formula	space group	case	theory	remark	result
SrVAsO6	P312	-	PET-MAD-S 1.6 (machine-learned potential)	-	VRH shear modulus G 49.69 GPa; aggregate Young's modulus Y (VRH) 130.7 GPa; elastic stiffness c11 257.2 GPa; elastic stiffness c12 126.1 GPa; elastic stiffness c13 61.15 GPa; elastic stiffness c33 134.9 GPa
NiPtCu3	Imm2	-	SevenNet-l3i5 (machine-learned potential)	-	VRH shear modulus G 50.36 GPa; aggregate Young's modulus Y (VRH) 137.8 GPa; polycrystalline Poisson's ratio ν (Hill average) 0.368; vL (polycrystal) 4.528 km s⁻¹; speed of sound (shear waves, polycrystal) 2.066 km s⁻¹; ΘD (elastic) 298.6 K
Sn2Cd2SeTe3	C2/m	-	PET-MAD-S 1.6 (machine-learned potential)	-	VRH shear modulus G 21.88 GPa; aggregate Young's modulus Y (VRH) 56.56 GPa; polycrystalline Poisson's ratio ν (Hill average) 0.293; vL (polycrystal) 3.357 km s⁻¹; speed of sound (shear waves, polycrystal) 1.818 km s⁻¹; ΘD (elastic) 196.6 K
Mg4Zn3CdSe8	C2	-	PET-MAD-S 1.6 (machine-learned potential)	-	VRH shear modulus G 21.13 GPa; aggregate Young's modulus Y (VRH) 55.86 GPa; polycrystalline Poisson's ratio ν (Hill average) 0.322; vL (polycrystal) 4.340 km s⁻¹; speed of sound (shear waves, polycrystal) 2.224 km s⁻¹; ΘD (elastic) 252.9 K
SrCaTiO4	Cmcm	on the lattice of SrCaGeO4	rigid-ion Morse (force field)	-	VRH shear modulus G 71.96 GPa; aggregate Young's modulus Y (VRH) 189.1 GPa; polycrystalline Poisson's ratio ν (Hill average) 0.314; vL (polycrystal) 7.627 km s⁻¹; speed of sound (shear waves, polycrystal) 3.970 km s⁻¹; ΘD (elastic) 570.7 K
LaPtAuGa2	P4/nmm	-	PET-MAD-S 1.6 (machine-learned potential)	-	VRH shear modulus G 22.70 GPa; aggregate Young's modulus Y (VRH) 63.26 GPa; elastic stiffness c11 138.6 GPa; elastic stiffness c12 60.45 GPa; elastic stiffness c13 89.49 GPa; elastic stiffness c33 141.5 GPa
Sc6SnGeO4	C2/m	-	SevenNet-l3i5 (machine-learned potential)	-	VRH shear modulus G 45.88 GPa; aggregate Young's modulus Y (VRH) 118.8 GPa; polycrystalline Poisson's ratio ν (Hill average) 0.295; vL (polycrystal) 5.744 km s⁻¹; speed of sound (shear waves, polycrystal) 3.096 km s⁻¹; ΘD (elastic) 415.6 K
Cs2TeI6	Fm-3m	-	CHGNet 0.3.0 (machine-learned potential)	-	VRH shear modulus G 2.02 GPa; aggregate Young's modulus Y (VRH) 5.73 GPa; elastic stiffness c11 13.78 GPa; elastic stiffness c12 10.15 GPa; elastic stiffness c44 2.18 GPa; polycrystalline Poisson's ratio ν (Hill average) 0.416
RbKNaAs	P6_3mc	-	DFT (PBEsol)	-	VRH shear modulus G 9.67 GPa; aggregate Young's modulus Y (VRH) 24.11 GPa; elastic stiffness c11 32.71 GPa; elastic stiffness c12 10.94 GPa; elastic stiffness c13 8.99 GPa
Cd7ZnS7Se	R3m	-	Stillinger-Weber (force field)	-	VRH shear modulus G 40.79 GPa; aggregate Young's modulus Y (VRH) 100.6 GPa; elastic stiffness c11 120.5 GPa; elastic stiffness c12 35.76 GPa; elastic stiffness c13 32.32 GPa; elastic stiffness c33 124.3 GPa
WAs	P4/nmm	constrained to the WSi lattice	r2SCAN meta-GGA	doubtful: differences from other cells or methods may come from unequal k-meshes, smearings or other settings	VRH shear modulus G 168.2 GPa; aggregate Young's modulus Y (VRH) 432.5 GPa; elastic stiffness c11 536.1 GPa; elastic stiffness c12 267.7 GPa; elastic stiffness c13 219.4 GPa; elastic stiffness c33 544.6 GPa
TiMoCu4Ag2	P-4m2	-	SevenNet-0 (machine-learned potential)	-	VRH shear modulus G 36.73 GPa; aggregate Young's modulus Y (VRH) 100.1 GPa; elastic stiffness c11 157.9 GPa; elastic stiffness c12 110.5 GPa; elastic stiffness c13 95.28 GPa; elastic stiffness c33 176.1 GPa
ordered Mg0.5Cd0.5Mn2SSe2	P1	-	MACE-MPA-0 (machine-learned potential)	not the ground state	VRH shear modulus G 12.91 GPa; aggregate Young's modulus Y (VRH) 35.30 GPa; polycrystalline Poisson's ratio ν (Hill average) 0.367; vL (polycrystal) 3.937 km s⁻¹; speed of sound (shear waves, polycrystal) 1.807 km s⁻¹; ΘD (elastic) 205.2 K
Cd4ZnHgSe6	P1	-	Stillinger-Weber (force field)	-	VRH shear modulus G 28.97 GPa; aggregate Young's modulus Y (VRH) 74.10 GPa; polycrystalline Poisson's ratio ν (Hill average) 0.279; vL (polycrystal) 3.927 km s⁻¹; speed of sound (shear waves, polycrystal) 2.175 km s⁻¹; ΘD (elastic) 240.8 K
ordered TiSe1.5Te0.5	R3m	-	r2SCAN+rVV10	-	VRH shear modulus G 19.46 GPa; aggregate Young's modulus Y (VRH) 49.56 GPa; elastic stiffness c11 111.0 GPa; elastic stiffness c12 40.75 GPa; elastic stiffness c13 13.12 GPa; elastic stiffness c33 35.22 GPa
Fe5Co2Sn	I4/mmm	-	MACE-MPA-0 (machine-learned potential)	doubtful: it relaxed to a cell whose proportions differ from the given one's by over 8%	VRH shear modulus G 62.29 GPa; aggregate Young's modulus Y (VRH) 163.8 GPa; elastic stiffness c11 218.3 GPa; elastic stiffness c12 89.80 GPa; elastic stiffness c13 135.3 GPa; elastic stiffness c33 169.4 GPa